| formula | system | theory | remark | transition-state energy relative to an isolated neutral dangling bond, gas-phase H₂ and a hole at the valence-band maximum of GaSb [eV] | E_final − [E(isolated DB⁰) + E(H₂, gas) + E(h⁺ at GaSb VBM)] [eV] |
|---|---|---|---|---|---|
| Ga DB (Sb_2O back-bonded) near Al₂O₃/GaSb(001) with Ga termination | 0.2 Å into the GaSb from interface 1, the upper cation-terminated (001) face of GaSb against Al2O3, total charge +1, reaction: Ga-H + H on an anion → bare Ga + H2 | r2SCAN meta-GGA | one path at one site in one model; not checked against measurements | 0.34 | 0.20 |